Relaxed structures from a DFT study of Ge substituting for Ru at the Σ3 (111)[1-10] symmetric tilt grain boundary in CsCl-type RuAl

They can include metastable forms and reference structures, such as a clean host or a free molecule. Learned potentials proposed many of the starting structures, and made any amorphous part.

A periodic cell (64 Al, 1 Ge and 63 Ru atoms), relaxed in r2SCAN:
128
Lattice="11.9321 0 0 0 11.9321 0 0 0 11.9321" pbc="T T T"
Ru 2.898 0 0.002
Ru 5.965 0 0
Ru 9.032 0 -0.001
Ge 11.931 0 0
Ru 11.93 2.898 0
Ru 2.983 2.985 0.001
Ru 5.965 2.981 0
Ru 8.947 2.985 -0.001
Ru 2.978 5.966 0.001
Ru 5.965 5.966 0
Ru 8.951 5.967 -0.001
Ru 11.931 5.966 0
Ru 2.982 8.947 0.001
Ru 8.947 8.948 -0.001
Ru 0 9.036 0
Ru 5.964 8.952 0
Al 4.47 1.488 1.487
Al 7.462 1.488 1.486
Al 1.484 4.469 1.486
Al 4.477 4.476 1.487
Al 7.454 4.477 1.486
Al 10.444 4.47 1.486
Al 1.484 7.463 1.486
Al 4.477 7.455 1.486
Al 7.454 7.455 1.486
Al 10.444 7.463 1.486
Al 4.47 10.445 1.486
Al 7.461 10.445 1.486
Al 1.574 1.578 1.576
Al 10.353 1.578 1.576
Al 1.575 10.355 1.577
Al 10.353 10.355 1.575
Ru 11.929 0.001 2.899
Ru 2.984 0.001 2.983
Ru 5.967 0 2.98
Ru 8.947 0 2.985
Ru 3.011 3.013 3.014
Ru 5.967 2.982 2.983
Ru 8.918 3.014 3.014
Ru 11.93 2.984 2.985
Ru 2.98 5.966 2.982
Ru 5.965 5.966 2.979
Ru 8.949 5.966 2.984
Ru 11.93 5.966 2.981
Ru 3.011 8.919 3.013
Ru 8.918 8.919 3.014
Ru 11.93 8.948 2.985
Ru 5.966 8.95 2.983
Al 1.485 1.487 4.471
Al 4.478 1.487 4.478
Al 7.453 1.487 4.479
Al 10.443 1.487 4.473
Al 1.485 4.477 4.479
Al 4.486 4.485 4.485
Al 7.445 4.486 4.487
Al 10.444 4.477 4.48
Al 4.485 7.447 4.485
Al 7.445 7.447 4.487
Al 1.485 7.455 4.479
Al 10.444 7.456 4.48
Al 1.485 10.446 4.471
Al 4.477 10.446 4.478
Al 7.453 10.445 4.479
Al 10.444 10.445 4.473
Ru 2.979 0 5.965
Ru 5.965 0 5.966
Ru 8.95 0 5.968
Ru 11.931 0 5.966
Ru 2.982 2.982 5.965
Ru 5.965 2.979 5.966
Ru 8.947 2.983 5.968
Ru 11.931 2.98 5.967
Ru 2.978 5.966 5.966
Ru 5.965 5.966 5.966
Ru 8.951 5.966 5.967
Ru 11.931 5.966 5.966
Ru 2.982 8.95 5.965
Ru 5.964 8.954 5.966
Ru 8.947 8.95 5.968
Ru 11.931 8.953 5.966
Al 4.484 4.485 7.446
Al 7.444 4.486 7.447
Al 4.485 7.447 7.446
Al 7.444 7.447 7.447
Al 1.486 1.487 7.46
Al 4.476 1.487 7.454
Al 7.452 1.487 7.455
Al 10.444 1.487 7.462
Al 1.486 4.477 7.453
Al 10.444 4.477 7.454
Al 1.485 7.456 7.453
Al 10.445 7.455 7.454
Al 1.486 10.446 7.46
Al 4.476 10.446 7.454
Al 7.451 10.445 7.455
Al 10.445 10.446 7.462
Ru 2.982 0.001 8.948
Ru 8.945 0 8.95
Ru 3.011 3.013 8.919
Ru 8.918 3.014 8.92
Ru 11.931 2.984 8.948
Ru 2.98 5.966 8.949
Ru -0.001 8.948 8.947
Ru 3.011 8.919 8.918
Ru 8.918 8.919 8.919
Ru 5.963 8.95 8.95
Ru 0 0 9.034
Ru 5.963 0 8.953
Ru 5.963 2.982 8.95
Ru -0.001 5.966 8.952
Ru 5.964 5.966 8.954
Ru 8.949 5.967 8.95
Al 4.468 1.488 10.447
Al 7.46 1.488 10.447
Al 1.576 1.578 10.358
Al 10.354 1.577 10.356
Al 1.485 4.469 10.447
Al 4.476 4.477 10.447
Al 7.452 4.477 10.446
Al 10.445 4.47 10.446
Al 1.485 7.463 10.447
Al 4.475 7.455 10.447
Al 7.452 7.456 10.446
Al 10.446 7.464 10.447
Al 1.577 10.355 10.357
Al 4.468 10.445 10.447
Al 7.459 10.445 10.446
Al 10.355 10.355 10.357

A periodic cell (56 Al, 1 Ge and 55 Ru atoms), relaxed in r2SCAN with the first 20 atoms held:
112
Lattice="8.4373 0 0 4.2186 7.3069 0 0 0 24.9677" pbc="T T T"
Al 4.219 1.218 0
Al 8.437 1.218 0
Al 6.328 4.871 0
Al 10.547 4.871 0
Ru 2.109 0 1.16
Ru 6.328 0 1.16
Ru 4.219 3.653 1.16
Ru 8.437 3.653 1.16
Al 2.109 2.436 1.958
Al 6.328 2.436 1.958
Al 4.219 6.089 1.958
Al 8.437 6.089 1.958
Al 2.109 2.436 23.01
Al 6.328 2.436 23.01
Al 4.219 6.089 23.01
Al 8.437 6.089 23.01
Ru 2.109 0 23.808
Ru 6.328 0 23.808
Ru 4.219 3.653 23.808
Ru 8.437 3.653 23.808
Ru 4.22 1.218 2.613
Ru 8.436 1.218 2.612
Ru 6.328 4.869 2.612
Ru 10.546 4.87 2.611
Al 6.328 7.305 3.734
Al 4.218 3.653 3.752
Al 8.439 3.652 3.752
Al 10.547 7.305 3.751
Ru 2.11 2.435 4.487
Ru 6.329 2.435 4.483
Ru 4.219 6.089 4.486
Ru 8.438 6.088 4.486
Al 4.225 1.221 5.351
Al 8.432 1.221 5.351
Al 6.328 4.864 5.351
Al 10.547 4.87 5.36
Ru 2.11 0 6.207
Ru 4.21 3.66 6.243
Ru 8.447 3.659 6.244
Ru 10.547 7.295 6.242
Al 2.11 2.435 7.118
Al 6.328 2.436 7.089
Al 4.221 6.091 7.119
Al 8.436 6.091 7.119
Ru 4.213 1.216 7.972
Ru 8.444 1.216 7.973
Ru 6.328 4.879 7.972
Ru 10.547 4.873 8.018
Al 2.11 0.002 8.659
Al 4.213 3.659 8.748
Al 8.444 3.66 8.749
Al 10.547 7.303 8.747
Ru 6.329 2.437 9.733
Ru 2.11 2.352 9.9
Ru 4.294 6.133 9.903
Ru 8.363 6.134 9.902
Al 4.322 1.279 10.467
Al 8.336 1.279 10.468
Al 6.33 4.754 10.468
Al 10.547 4.872 10.547
Ge 2.11 0.003 11.219
Ru 4.21 3.662 11.365
Ru 8.449 3.661 11.366
Ru 10.548 7.296 11.363
Al 6.328 2.438 12.399
Al 2.109 2.409 12.552
Al 4.246 6.108 12.556
Al 8.411 6.109 12.556
Ru 2.11 0.003 13.599
Ru 6.327 0.024 13.681
Ru 4.238 3.643 13.683
Ru 8.417 3.643 13.685
Al 4.176 1.192 14.439
Al 8.479 1.192 14.439
Al 6.327 4.924 14.439
Al 10.546 4.873 14.473
Ru 6.327 2.438 15.062
Ru 2.109 2.471 15.162
Ru 4.189 6.073 15.166
Ru 8.466 6.072 15.167
Al 2.109 0.001 16.182
Al 6.327 0.003 16.258
Al 4.22 3.654 16.26
Al 8.436 3.654 16.261
Ru 4.218 1.219 16.984
Ru 8.437 1.219 16.984
Ru 6.328 4.872 16.985
Ru 10.547 4.872 17.022
Al 6.327 2.437 17.844
Al 2.109 2.432 17.858
Al 4.222 6.092 17.858
Al 8.434 6.092 17.858
Ru 2.109 0.001 18.713
Ru 6.328 0.002 18.74
Ru 4.22 3.653 18.741
Ru 8.434 3.652 18.741
Al 4.215 1.215 19.612
Al 8.44 1.215 19.611
Al 6.327 4.875 19.612
Al 10.546 4.87 19.626
Ru 2.109 2.434 20.482
Ru 6.328 2.434 20.478
Ru 4.219 6.088 20.482
Ru 8.436 6.088 20.482
Al 6.328 0 21.225
Al 4.219 3.651 21.225
Al 8.436 3.651 21.225
Al 6.327 7.305 21.213
Ru 4.219 1.217 22.352
Ru 8.437 1.217 22.352
Ru 6.328 4.871 22.352
Ru 10.547 4.87 22.353

A periodic cell (56 Al, 1 Ge and 55 Ru atoms), relaxed in r2SCAN with the first 20 atoms held:
112
Lattice="8.4373 0 0 4.2186 7.3069 0 0 0 24.9677" pbc="T T T"
Al 4.219 1.218 0
Al 8.437 1.218 0
Al 6.328 4.871 0
Al 10.547 4.871 0
Ru 2.109 0 1.16
Ru 6.328 0 1.16
Ru 4.219 3.653 1.16
Ru 8.437 3.653 1.16
Al 2.109 2.436 1.958
Al 6.328 2.436 1.958
Al 4.219 6.089 1.958
Al 8.437 6.089 1.958
Al 2.109 2.436 23.01
Al 6.328 2.436 23.01
Al 4.219 6.089 23.01
Al 8.437 6.089 23.01
Ru 2.109 0 23.808
Ru 6.328 0 23.808
Ru 4.219 3.653 23.808
Ru 8.437 3.653 23.808
Ru 4.222 1.216 2.605
Ru 8.433 1.216 2.605
Ru 6.328 4.871 2.614
Ru 10.547 4.875 2.605
Al 4.225 3.657 3.749
Al 8.431 3.657 3.748
Al 6.328 7.301 3.748
Al 6.328 0 3.762
Ru 2.11 2.437 4.444
Ru 6.328 2.427 4.492
Ru 4.211 6.095 4.492
Ru 8.445 6.095 4.492
Al 6.328 4.873 5.327
Al 4.219 1.219 5.364
Al 8.437 1.219 5.363
Al 10.547 4.874 5.364
Ru 2.11 0.004 6.238
Ru 4.217 3.654 6.239
Ru 8.44 3.654 6.238
Ru 6.328 0.002 6.274
Al 2.109 2.438 6.936
Al 6.328 2.415 7.114
Al 4.197 6.104 7.113
Al 8.458 6.104 7.114
Ru 6.327 4.875 7.918
Ru 4.16 1.255 8.047
Ru 8.495 1.255 8.046
Ru 10.546 4.807 8.046
Al 4.333 3.723 8.711
Al 8.323 3.724 8.709
Al 6.328 7.179 8.709
Al 6.328 0.004 8.803
Ge 2.109 2.442 9.681
Ru 6.329 2.457 9.802
Ru 4.235 6.084 9.802
Ru 8.421 6.084 9.804
Al 6.329 4.875 10.535
Al 4.318 1.166 10.608
Al 8.339 1.163 10.606
Al 10.547 4.99 10.606
Ru 2.111 0.133 11.288
Ru 4.108 3.594 11.29
Ru 8.552 3.591 11.287
Ru 6.329 0.004 11.454
Al 6.329 2.465 12.439
Al 4.24 6.082 12.44
Al 8.418 6.08 12.441
Al 2.112 2.441 12.611
Ru 4.244 3.67 13.644
Ru 8.413 3.668 13.641
Ru 6.328 7.281 13.64
Ru 6.328 0.001 13.766
Al 4.179 1.241 14.461
Al 8.477 1.241 14.462
Al 10.546 4.827 14.461
Al 6.329 4.873 14.457
Ru 6.328 2.404 15.101
Ru 4.19 6.106 15.102
Ru 8.466 6.107 15.104
Ru 2.11 2.437 15.192
Al 4.222 3.656 16.229
Al 8.435 3.657 16.228
Al 6.328 7.305 16.229
Al 6.329 0.002 16.302
Ru 4.219 1.219 16.999
Ru 8.439 1.219 16.999
Ru 6.328 4.872 16.974
Ru 10.547 4.872 16.999
Al 2.11 2.437 17.87
Al 6.329 2.439 17.852
Al 4.221 6.089 17.853
Al 8.435 6.088 17.853
Ru 4.222 3.655 18.729
Ru 8.435 3.655 18.729
Ru 6.328 7.305 18.729
Ru 6.328 0 18.754
Al 4.216 1.219 19.62
Al 8.44 1.218 19.62
Al 6.329 4.871 19.608
Al 10.547 4.867 19.62
Ru 2.109 2.435 20.486
Ru 6.328 2.435 20.482
Ru 4.22 6.087 20.483
Ru 8.437 6.088 20.483
Al 4.22 3.653 21.22
Al 8.436 3.653 21.219
Al 6.328 7.305 21.219
Al 10.547 7.306 21.231
Ru 4.219 1.218 22.355
Ru 8.438 1.218 22.355
Ru 6.328 4.871 22.355
Ru 10.547 4.871 22.355

A slab (56 Al and 56 Ru atoms, net moment 9 μB), relaxed in r2SCAN with the first 20 atoms held:
112
Lattice="8.4373 0 0 4.2186 7.3069 0 0 0 36.33" pbc="T T F"
Al 2.105 2.441 15.773
Al 6.323 2.441 15.773
Al 4.214 6.095 15.773
Al 8.433 6.095 15.773
Ru 2.105 0.006 16.574
Ru 6.323 0.006 16.574
Ru 4.214 3.659 16.574
Ru 8.433 3.659 16.574
Al 4.214 1.224 17.731
Al 8.433 1.224 17.731
Al 6.323 4.877 17.731
Al 10.542 4.877 17.731
Ru 2.105 0.006 18.892
Ru 6.323 0.006 18.892
Ru 4.214 3.659 18.892
Ru 8.433 3.659 18.892
Al 2.105 2.441 19.678
Al 6.323 2.441 19.678
Al 4.214 6.095 19.678
Al 8.433 6.095 19.678
Ru 6.365 0.165 6.474
Ru 4.055 3.611 6.475
Ru 8.441 3.668 6.543
Ru 6.424 7.192 6.477
Al 4.206 1.213 7.246
Al 8.571 1.176 7.217
Al 6.204 4.774 7.212
Al 10.527 5.033 7.214
Ru 6.38 2.365 7.899
Ru 2.136 2.535 7.898
Ru 8.34 6.069 7.897
Ru 4.22 6.099 7.971
Al 2.087 0.04 8.968
Al 4.252 3.666 8.967
Al 8.43 3.657 9.002
Al 10.527 7.278 8.966
Ru 4.215 1.225 9.765
Ru 8.428 1.229 9.766
Ru 6.33 4.881 9.764
Ru 10.541 4.87 9.765
Al 2.105 2.44 10.617
Al 6.322 2.443 10.616
Al 4.214 6.095 10.619
Al 8.435 6.096 10.615
Ru 2.107 0.008 11.48
Ru 6.321 0.006 11.479
Ru 4.216 3.657 11.48
Ru 8.433 3.659 11.493
Al 4.214 1.224 12.386
Al 8.433 1.221 12.384
Al 6.321 4.878 12.384
Al 10.544 4.88 12.384
Ru 2.105 2.444 13.242
Ru 6.325 2.44 13.242
Ru 4.214 6.096 13.241
Ru 8.431 6.095 13.241
Al 2.105 0.007 13.978
Al 6.323 0.005 13.978
Al 4.215 3.66 13.978
Al 8.433 3.66 13.985
Ru 4.214 1.224 15.11
Ru 8.432 1.224 15.11
Ru 6.324 4.879 15.111
Ru 10.543 4.877 15.11
Ru 4.214 1.224 20.355
Ru 8.433 1.224 20.355
Ru 6.324 4.877 20.355
Ru 10.542 4.877 20.354
Al 2.105 0.005 21.484
Al 6.323 0.005 21.484
Al 4.214 3.659 21.484
Al 8.433 3.659 21.483
Ru 2.105 2.441 22.214
Ru 6.324 2.441 22.214
Ru 4.214 6.094 22.214
Ru 8.433 6.095 22.214
Al 4.214 1.223 23.08
Al 8.433 1.223 23.08
Al 6.323 4.877 23.08
Al 10.542 4.877 23.08
Ru 2.105 0.005 23.981
Ru 6.323 0.006 23.98
Ru 4.214 3.659 23.98
Ru 8.433 3.659 23.98
Al 2.105 2.441 24.809
Al 6.324 2.44 24.809
Al 4.214 6.094 24.809
Al 8.433 6.094 24.809
Ru 4.214 1.222 25.696
Ru 8.434 1.222 25.696
Ru 6.323 4.875 25.696
Ru 10.542 4.876 25.696
Al 2.105 0.003 26.572
Al 6.323 0.005 26.571
Al 4.214 3.658 26.571
Al 8.433 3.657 26.571
Ru 2.105 2.439 27.387
Ru 6.323 2.44 27.387
Ru 4.214 6.093 27.387
Ru 8.433 6.093 27.387
Al 4.213 1.222 28.25
Al 8.434 1.222 28.25
Al 6.323 4.874 28.25
Al 10.542 4.877 28.251
Ru 2.106 0 29.178
Ru 6.324 0.008 29.178
Ru 4.21 3.658 29.178
Ru 8.435 3.657 29.178
Al 2.104 2.432 29.837
Al 6.322 2.444 29.836
Al 4.212 6.092 29.837
Al 8.437 6.091 29.837

A slab (56 Al, 1 Ge and 55 Ru atoms, net moment 6.6 μB), relaxed in r2SCAN with the first 20 atoms held:
112
Lattice="8.4373 0 0 4.2186 7.3069 0 0 0 36.33" pbc="T T F"
Al 2.105 2.441 15.773
Al 6.323 2.441 15.773
Al 4.214 6.095 15.773
Al 8.433 6.095 15.773
Ru 2.105 0.006 16.574
Ru 6.323 0.006 16.574
Ru 4.214 3.659 16.574
Ru 8.433 3.659 16.574
Al 4.214 1.224 17.731
Al 8.433 1.224 17.731
Al 6.323 4.877 17.731
Al 10.542 4.877 17.731
Ru 2.105 0.006 18.892
Ru 6.323 0.006 18.892
Ru 4.214 3.659 18.892
Ru 8.433 3.659 18.892
Al 2.105 2.441 19.678
Al 6.323 2.441 19.678
Al 4.214 6.095 19.678
Al 8.433 6.095 19.678
Ge 2.201 0.059 6.307
Ru 8.29 3.586 6.461
Ru 4.179 3.723 6.511
Ru 10.615 7.247 6.502
Al 10.396 4.804 7.229
Al 8.48 1.203 7.261
Al 4.321 1.262 7.27
Al 6.307 4.928 7.263
Ru 2.143 2.398 7.911
Ru 6.392 2.483 7.91
Ru 4.137 6.06 7.88
Ru 8.398 6.139 7.92
Al 2.091 0.001 8.995
Al 6.3 0.026 8.977
Al 4.225 3.637 8.982
Al 8.461 3.676 8.967
Ru 4.208 1.222 9.772
Ru 8.437 1.216 9.752
Ru 6.317 4.886 9.755
Ru 10.55 4.882 9.772
Al 2.1 2.44 10.612
Al 6.327 2.445 10.612
Al 4.219 6.099 10.619
Al 8.428 6.094 10.613
Ru 2.104 0.007 11.492
Ru 6.323 0.003 11.482
Ru 4.211 3.661 11.485
Ru 8.435 3.661 11.478
Al 4.215 1.224 12.388
Al 8.432 1.225 12.378
Al 6.324 4.877 12.379
Al 10.54 4.876 12.39
Ru 2.104 2.44 13.244
Ru 6.324 2.442 13.237
Ru 4.214 6.096 13.244
Ru 8.431 6.096 13.243
Al 2.103 0.005 13.986
Al 6.323 0.005 13.979
Al 4.214 3.659 13.98
Al 8.433 3.659 13.977
Ru 4.215 1.225 15.113
Ru 8.43 1.225 15.113
Ru 6.323 4.875 15.113
Ru 10.542 4.878 15.116
Ru 4.214 1.224 20.354
Ru 8.432 1.224 20.354
Ru 6.324 4.877 20.354
Ru 10.542 4.877 20.354
Al 2.105 0.005 21.483
Al 6.324 0.005 21.484
Al 4.214 3.659 21.484
Al 8.433 3.659 21.484
Ru 2.105 2.441 22.214
Ru 6.323 2.441 22.214
Ru 4.214 6.095 22.214
Ru 8.433 6.095 22.214
Al 4.214 1.224 23.08
Al 8.433 1.224 23.08
Al 6.323 4.877 23.08
Al 10.542 4.877 23.08
Ru 2.105 0.006 23.98
Ru 6.323 0.006 23.98
Ru 4.214 3.659 23.98
Ru 8.433 3.659 23.98
Al 2.105 2.441 24.809
Al 6.323 2.441 24.809
Al 4.214 6.094 24.809
Al 8.432 6.094 24.809
Ru 4.214 1.222 25.696
Ru 8.433 1.222 25.696
Ru 6.323 4.876 25.696
Ru 10.542 4.876 25.695
Al 2.105 0.004 26.57
Al 6.323 0.004 26.571
Al 4.214 3.658 26.571
Al 8.433 3.658 26.571
Ru 2.105 2.439 27.387
Ru 6.323 2.439 27.387
Ru 4.214 6.093 27.386
Ru 8.433 6.093 27.387
Al 4.214 1.222 28.25
Al 8.433 1.222 28.25
Al 6.323 4.875 28.25
Al 10.542 4.876 28.25
Ru 2.105 0.004 29.177
Ru 6.323 0.004 29.177
Ru 4.214 3.658 29.177
Ru 8.433 3.658 29.177
Al 2.105 2.438 29.837
Al 6.323 2.438 29.837
Al 4.214 6.092 29.837
Al 8.432 6.092 29.837

A slab (56 Al, 1 Ge and 55 Ru atoms, net moment 4 μB), relaxed in r2SCAN with the first 20 atoms held:
112
Lattice="8.4373 0 0 4.2186 7.3069 0 0 0 36.33" pbc="T T F"
Al 2.105 2.441 15.773
Al 6.323 2.441 15.773
Al 4.214 6.095 15.773
Al 8.433 6.095 15.773
Ru 2.105 0.006 16.574
Ru 6.323 0.006 16.574
Ru 4.214 3.659 16.574
Ru 8.433 3.659 16.574
Al 4.214 1.224 17.731
Al 8.433 1.224 17.731
Al 6.323 4.877 17.731
Al 10.542 4.877 17.731
Ru 2.105 0.006 18.892
Ru 6.323 0.006 18.892
Ru 4.214 3.659 18.892
Ru 8.433 3.659 18.892
Al 2.105 2.441 19.678
Al 6.323 2.441 19.678
Al 4.214 6.095 19.678
Al 8.433 6.095 19.678
Ge 2.102 2.441 5.896
Ru 2.106 0.06 6.396
Ru 4.164 3.63 6.394
Ru 8.478 3.634 6.396
Ru 6.321 0.005 6.605
Al 6.319 4.876 7.218
Al 4.074 1.306 7.333
Al 8.57 1.302 7.332
Al 10.543 4.715 7.334
Ru 6.324 2.367 7.899
Ru 4.148 6.133 7.902
Ru 8.495 6.132 7.896
Al 4.224 3.666 8.896
Al 8.424 3.665 8.897
Al 6.322 7.303 8.896
Al 6.323 0.006 9.047
Ru 6.323 4.878 9.738
Ru 4.211 1.225 9.823
Ru 8.434 1.226 9.823
Ru 10.541 4.875 9.822
Al 6.323 2.463 10.599
Al 4.232 6.085 10.599
Al 8.415 6.084 10.599
Al 2.104 2.443 10.691
Ru 2.105 0.013 11.448
Ru 4.209 3.656 11.449
Ru 8.437 3.656 11.449
Ru 6.323 0.006 11.519
Al 4.206 1.229 12.423
Al 8.441 1.229 12.422
Al 6.323 4.877 12.366
Al 10.542 4.868 12.422
Ru 6.323 2.441 13.236
Ru 4.213 6.095 13.236
Ru 8.433 6.095 13.236
Ru 2.104 2.442 13.267
Al 6.323 0.006 13.992
Al 4.223 3.664 13.968
Al 8.424 3.664 13.968
Al 6.323 7.302 13.967
Ru 4.215 1.223 15.116
Ru 8.432 1.223 15.116
Ru 6.323 4.878 15.103
Ru 10.542 4.878 15.116
Ru 4.214 1.224 20.356
Ru 8.433 1.224 20.355
Ru 6.324 4.877 20.354
Ru 10.542 4.877 20.355
Al 2.105 0.005 21.484
Al 6.323 0.005 21.484
Al 4.214 3.659 21.484
Al 8.433 3.659 21.484
Ru 2.105 2.441 22.214
Ru 6.323 2.441 22.214
Ru 4.214 6.095 22.214
Ru 8.433 6.095 22.214
Al 4.214 1.224 23.081
Al 8.433 1.224 23.081
Al 6.323 4.877 23.08
Al 10.542 4.877 23.081
Ru 2.105 0.006 23.981
Ru 6.323 0.006 23.98
Ru 4.214 3.659 23.981
Ru 8.433 3.659 23.981
Al 2.105 2.441 24.809
Al 6.323 2.441 24.809
Al 4.214 6.094 24.809
Al 8.433 6.094 24.809
Ru 4.214 1.222 25.696
Ru 8.433 1.222 25.696
Ru 6.323 4.876 25.696
Ru 10.542 4.876 25.696
Al 2.105 0.004 26.571
Al 6.323 0.004 26.571
Al 4.214 3.658 26.571
Al 8.433 3.658 26.571
Ru 2.105 2.44 27.387
Ru 6.323 2.44 27.387
Ru 4.214 6.093 27.387
Ru 8.433 6.093 27.387
Al 4.214 1.222 28.251
Al 8.433 1.222 28.251
Al 6.323 4.876 28.251
Al 10.542 4.876 28.251
Ru 2.105 0.004 29.178
Ru 6.323 0.004 29.178
Ru 4.214 3.658 29.178
Ru 8.433 3.658 29.178
Al 2.105 2.438 29.837
Al 6.323 2.438 29.837
Al 4.214 6.092 29.837
Al 8.433 6.092 29.837

A slab (56 Al, 1 Ge and 55 Ru atoms, net moment 4.9 μB), relaxed in r2SCAN with the first 20 atoms held:
112
Lattice="8.4373 0 0 4.2186 7.3069 0 0 0 36.33" pbc="T T F"
Al 2.105 2.441 15.773
Al 6.323 2.441 15.773
Al 4.214 6.095 15.773
Al 8.433 6.095 15.773
Ru 2.105 0.006 16.574
Ru 6.323 0.006 16.574
Ru 4.214 3.659 16.574
Ru 8.433 3.659 16.574
Al 4.214 1.224 17.731
Al 8.433 1.224 17.731
Al 6.323 4.877 17.731
Al 10.542 4.877 17.731
Ru 2.105 0.006 18.892
Ru 6.323 0.006 18.892
Ru 4.214 3.659 18.892
Ru 8.433 3.659 18.892
Al 2.105 2.441 19.678
Al 6.323 2.441 19.678
Al 4.214 6.095 19.678
Al 8.433 6.095 19.678
Ge 4.216 6.094 5.658
Ru 4.212 3.714 6.394
Ru 6.274 7.289 6.392
Ru 10.592 7.286 6.388
Ru 8.433 3.661 6.559
Al 4.217 1.222 7.188
Al 8.43 1.147 7.265
Al 6.255 4.917 7.263
Al 10.609 4.92 7.263
Ru 2.062 2.468 7.891
Ru 6.367 2.47 7.896
Ru 8.431 6.043 7.895
Ru 4.214 6.096 8.144
Al 2.116 0.015 8.915
Al 6.311 0.015 8.913
Al 4.214 3.647 8.916
Al 8.432 3.66 9.016
Ru 4.214 1.225 9.733
Ru 8.433 1.225 9.794
Ru 6.324 4.879 9.795
Ru 10.541 4.878 9.794
Al 2.113 2.438 10.597
Al 6.315 2.438 10.598
Al 8.433 6.106 10.598
Al 4.214 6.096 10.693
Ru 2.112 0.011 11.469
Ru 6.316 0.011 11.469
Ru 4.214 3.651 11.469
Ru 8.433 3.659 11.497
Al 4.214 1.224 12.37
Al 8.432 1.218 12.398
Al 6.318 4.881 12.398
Al 10.547 4.881 12.398
Ru 2.104 2.442 13.237
Ru 6.324 2.442 13.237
Ru 8.433 6.095 13.237
Ru 4.214 6.096 13.258
Al 2.109 0.009 13.974
Al 6.319 0.009 13.974
Al 4.214 3.654 13.975
Al 8.433 3.66 13.989
Ru 4.214 1.224 15.106
Ru 8.433 1.224 15.11
Ru 6.323 4.878 15.11
Ru 10.542 4.878 15.109
Ru 4.212 1.222 20.351
Ru 8.435 1.222 20.35
Ru 6.324 4.88 20.351
Ru 10.542 4.877 20.35
Al 2.105 0.004 21.486
Al 6.324 0.006 21.483
Al 4.216 3.657 21.483
Al 8.431 3.657 21.483
Ru 2.105 2.435 22.216
Ru 6.323 2.44 22.208
Ru 4.218 6.097 22.216
Ru 8.428 6.097 22.216
Al 10.542 4.876 23.05
Al 4.217 1.224 23.084
Al 8.43 1.224 23.084
Al 6.324 4.873 23.083
Ru 2.105 0.005 23.989
Ru 4.206 3.663 23.979
Ru 8.441 3.663 23.98
Ru 10.542 7.303 23.979
Al 2.105 2.433 24.837
Al 6.323 2.44 24.784
Al 4.222 6.099 24.837
Al 8.425 6.099 24.836
Ru 10.542 4.877 25.629
Ru 4.199 1.215 25.697
Ru 8.448 1.215 25.697
Ru 6.324 4.892 25.697
Al 6.324 0.006 26.533
Al 4.213 3.659 26.535
Al 8.434 3.659 26.535
Al 2.105 0.005 26.588
Ru 6.324 2.442 27.333
Ru 2.105 2.42 27.489
Ru 4.231 6.104 27.488
Ru 8.416 6.104 27.488
Al 10.542 4.876 28.082
Al 4.209 1.221 28.239
Al 8.438 1.221 28.239
Al 6.324 4.883 28.239
Ru 6.324 0.07 29.107
Ru 4.272 3.625 29.11
Ru 8.375 3.625 29.111
Al 6.323 2.44 29.886
Al 2.105 3.034 29.996
Al 3.704 5.799 29.994
Al 8.943 5.799 29.994

A slab (56 Al and 56 Ru atoms, net moment 7.8 μB), relaxed in r2SCAN with the first 20 atoms held:
112
Lattice="8.4373 0 0 4.2186 7.3069 0 0 0 36.33" pbc="T T F"
Al 2.105 2.441 15.773
Al 6.323 2.441 15.773
Al 4.214 6.095 15.773
Al 8.433 6.095 15.773
Ru 2.105 0.006 16.574
Ru 6.323 0.006 16.574
Ru 4.214 3.659 16.574
Ru 8.433 3.659 16.574
Al 4.214 1.224 17.731
Al 8.433 1.224 17.731
Al 6.323 4.877 17.731
Al 10.542 4.877 17.731
Ru 2.105 0.006 18.892
Ru 6.323 0.006 18.892
Ru 4.214 3.659 18.892
Ru 8.433 3.659 18.892
Al 2.105 2.441 19.678
Al 6.323 2.441 19.678
Al 4.214 6.095 19.678
Al 8.433 6.095 19.678
Ru 4.216 6.092 5.613
Ru 4.213 3.711 6.443
Ru 6.278 7.288 6.441
Ru 10.589 7.286 6.439
Ru 8.433 3.66 6.55
Al 4.216 1.221 7.186
Al 8.432 1.16 7.199
Al 6.268 4.91 7.199
Al 10.597 4.911 7.199
Ru 2.066 2.464 7.859
Ru 6.362 2.465 7.862
Ru 8.432 6.049 7.863
Ru 4.214 6.096 8.095
Al 2.116 0.013 8.951
Al 6.312 0.013 8.95
Al 4.214 3.648 8.953
Al 8.433 3.66 9.013
Ru 4.214 1.224 9.719
Ru 8.433 1.211 9.768
Ru 6.312 4.885 9.768
Ru 10.553 4.885 9.768
Al 2.108 2.44 10.596
Al 6.321 2.44 10.597
Al 8.433 6.099 10.597
Al 4.214 6.095 10.714
Ru 2.114 0.011 11.476
Ru 6.314 0.011 11.476
Ru 4.214 3.649 11.477
Ru 8.433 3.659 11.487
Al 4.214 1.224 12.367
Al 8.433 1.221 12.388
Al 6.321 4.879 12.388
Al 10.544 4.879 12.388
Ru 2.105 2.442 13.237
Ru 6.323 2.442 13.237
Ru 8.433 6.095 13.236
Ru 4.214 6.095 13.259
Al 2.11 0.009 13.976
Al 6.318 0.009 13.977
Al 4.214 3.654 13.977
Al 8.433 3.659 13.982
Ru 4.214 1.224 15.108
Ru 8.433 1.225 15.112
Ru 6.324 4.877 15.112
Ru 10.541 4.877 15.112
Ru 4.212 1.222 20.351
Ru 8.435 1.222 20.351
Ru 6.324 4.88 20.351
Ru 10.542 4.877 20.35
Al 2.105 0.004 21.486
Al 6.324 0.006 21.484
Al 4.216 3.658 21.484
Al 8.431 3.658 21.484
Ru 2.105 2.435 22.216
Ru 6.324 2.44 22.209
Ru 4.219 6.097 22.216
Ru 8.428 6.097 22.216
Al 4.217 1.225 23.084
Al 8.43 1.225 23.084
Al 6.324 4.874 23.083
Al 10.542 4.876 23.051
Ru 2.105 0.005 23.989
Ru 4.207 3.663 23.98
Ru 8.44 3.663 23.98
Ru 10.542 7.303 23.98
Al 2.105 2.433 24.837
Al 6.324 2.44 24.785
Al 4.221 6.099 24.837
Al 8.426 6.099 24.837
Ru 10.542 4.877 25.63
Ru 4.199 1.216 25.697
Ru 8.448 1.216 25.697
Ru 6.324 4.893 25.697
Al 6.324 0.007 26.533
Al 4.213 3.659 26.536
Al 8.434 3.659 26.536
Al 2.105 0.005 26.59
Ru 6.324 2.443 27.335
Ru 2.105 2.421 27.489
Ru 4.23 6.105 27.488
Ru 8.417 6.105 27.489
Al 10.543 4.876 28.083
Al 4.209 1.222 28.239
Al 8.438 1.222 28.239
Al 6.324 4.884 28.239
Ru 6.324 0.071 29.108
Ru 4.272 3.626 29.112
Ru 8.375 3.626 29.112
Al 6.324 2.441 29.888
Al 2.105 3.034 29.997
Al 3.705 5.8 29.995
Al 8.944 5.8 29.995
